Simulation summary

We ran PBE0 on IrInS4 (P2/m) and found that its calculated bandgap energy is 1.98 eV.